Computed values

PBE predicts that the O_i^{×} defect in magnesia (Mg-rich limit, 54-atom supercell) has a ΔEf of 8.06 eV.
PBEsol gives a (100) slab of Ti2WSi6 (thickness ≈ 8 Å, indexed as {001} in the underlying tetragonal cell, Al substituted for the outermost Si) a ⟨dNN⟩ of 2.614 Å, a thickness between the outermost atoms of 6.840 Å and a distance from a substituent to the closest unsubstituted atom of the slab of 2.641 Å.
SevenNet-l3i5 (machine-learned potential) gives the Va_F^{×} defect (next to 3 Ba and 1 Sr) in ordered Ba0.5Sr0.5F2 (Pmn21) (24-atom cell, μi = μi(pure element)) a ΔEf of 5.82 eV.
PBEsol predicts that the Va_Ba^{×} defect in Ba2TiSnO6 (Fm-3m) (supercell of 30 atoms) has an avg. 1NN radial relaxation around the defect (+ outward, − inward) of 0.046 Å and a maximum host-atom displacement of 0.092 Å.
HSE06@PBE predicts that a neutral Ge interstitial in Sn2GeSiO8 (C2) (24-atom cell) has a theoretical largest spacing between adjacent energy levels near the Fermi level of 2.610 eV and a theoretical HOMO-LUMO gap of 2.610 eV.
GFN1-xTB (tight binding) predicts that the Va_S^{×} defect (site 3 of 8) in NbW2MoS8 (P3m1) (supercell of 36 atoms) has a DOS within ~0.4 eV of EF of 0.283 states/eV per atom.
PBE+D3(BJ) predicts that the (11-20) facet of ordered Cd0.5Zn0.5Te (P3m1) (9.0 Å thin film) has a theoretical bandgap energy of 1.71 eV.
LDA predicts that the (11-20) facet of ordered Cd0.2Zn0.8Te (R3m) (6.5 Å thin film) (remark: doubtful: it includes the strain energy of another functional's geometry) has a surface energy γ of 0.47 J m-2.
PET-OMAD-S (machine-learned potential) predicts that the Sb_Ge defect (site 3 of 4) in ordered Si0.5Ge0.5 (Pmm2) (site fraction 1/12) has a ΔE_sub of 0.82 eV.
PBE+D3(BJ) predicts that a 2D form of CuSnO2 (P4mm) (2L) (remark: doubtful) has a work function Φ of 5.17 eV.
PBE+D3(BJ) gives the (0001) facet of α-gallia (4.5 Å thin film) an E_vac − E_VBM of 6.18 eV.
HSE06@PBE gives a sheet of BiSbSe2Te (R3m) (3 layers) an electron affinity (EA) of 4.54 eV.
LDA predicts that a 2D form of tungsten telluride (Pmn21) (2L) has a DOS within ~0.2 eV of EF of 0.199 states/eV per atom.
revTPSS gives a 2D form of ZrSn3S8 (C2/m) (2L) an E_vac − E_VBM of 6.66 eV.
PBEsol predicts that the (010) facet of In3AlGa2P3As3 (Cm) (18.3 Å thin film) has a ⟨dNN⟩ of 2.445 Å, a film thickness (nucleus to nucleus) of 17.27 Å and a shortest interatomic distance d_min of 2.351 Å.
LDA predicts that the (010) surface of CoFe (Cmmm) (8.0 Å film) has a theoretical bandgap energy of 0.00 eV. Experimentally, bulk CoFe (phase not stated) has a band gap of 0 eV (metallic, no gap).
PBEsol predicts that the (110) facet of RhCoAl2 (P4/mmm) (6.2 Å thin film) has a magnetization M of 0.05 μB/atom.
PBEsol gives a (010) slab of ruthenium ditelluride (around 13 angstroms thick, outermost tellurium swapped out for sulfur) (remark: doubtful: the gap is so narrow that the bands may be crossed or inverted) a theoretical lowest direct band-gap energy E_dir of 0.553 eV.
PBEsol predicts that Mg2Hf2ZrTiO10 (Cm) has a formation energy from the elements of -3.31 eV/atom.
PBE predicts that the (001) facet of germanium (P43212) (8.8 Å thick hydrogen-passivated film) (remark: doubtful: it includes the strain energy of another functional's geometry) has a γ (relative to bulk and molecular H2) of 0.519 J m-2.
PBE gives the Ir_Y^{×} defect in C15 YIr2 (Y-rich limit, 24-atom supercell) (remark: doubtful: it includes the strain energy of another functional's geometry) a ΔEf of 4.56 eV.
r²SCAN gives the K_Na defect in NaTh3 (Pm-3m) (site fraction 1/8) (remark: doubtful) a ΔE_sub of 1.29 eV.
rVV10 gives a neutral O interstitial in ScGe2SbTe5 (P3m1) (36-atom cell, from the pure elements) a ΔEf of -2.14 eV.
LDA gives PdPt5Ge3 (Amm2) a DOS within ~0.2 eV of EF of 0.214 states/eV per atom.